clean Cu(111) + 13.7 H/nm², recoil ejection of H from the surface, single trajectory, topmost H bonded to 3 Cu atoms of the slab and given 2.76 eV of kinetic energy along the outward normal, 0.66 nm² supercell, T = 0 K; r2SCAN molecular dynamics; force pulling the H back (at 2.42 fs) 1.80 eV/Å; force pulling the H back (at 5.38 fs) 1.98 eV/Å; force pulling the H back (at 9.9 fs) 0.74 eV/Å; force pulling the H back (at 15.62 fs) 0.31 eV/Å